According to DFT (PBEsol), a thin (100)-oriented layer of LaZnGa₃ (~9 Å thick, outermost Ga replaced by Al) (remark: doubtful) has an electronic density of states near the Fermi level (within about 0.2 eV) of 0.495 states/eV per atom.
According to DFT (PBEsol), MnRuNiGa (F-43m) has a Debye temperature derived from elastic moduli of 430.5 K.
According to TM, a neutral Ti vacancy in TiPd7 (Fm-3m) (32-atom cell, Ti-rich) (remark: doubtful: it includes the strain energy of another functional's geometry) has a ΔEf of 3.24 eV.
According to MACE-MPA-0 (machine-learned potential), CsNa₂TaSe₂S₂ (Fmm2, no. 42) has a volume per atom of 32.5 Å3/atom.
According to DFT (PBEsol), a GdAu₂Si₂(100) slab (I4/mmm, no. 139) (t_film = 6.3 Å) has a surface energy σ of 1.33 J m⁻².
According to SevenNet-0+D3(BJ) (machine-learned potential), the S_{Cl} defect (site 2 of 2) in Na₂CaPbCl₆ (R3, no. 146) (1/18 substitution) has an energy of substitution of 2.59 eV.
According to HISS, the (110) surface of Mg2ZnS2Se (Cmc21) (6.0 Å film) has a calculated Eg of 4.46 eV.
At the TASK level, the Cl_{O} defect in barium dysprosium niobate (Ba₂DyNbO₆) (Fm-3m, no. 225) (x_Cl = 16.7%) shows an electronic density of states near the Fermi level (within about 0.4 eV) of 0.548 states/eV per atom, a spin polarisation near the Fermi level of -99.27 %, a total spin magnetic moment of the cell of 4 Bohr magnetons and a maximum local spin moment of 4.569 Bohr magnetons.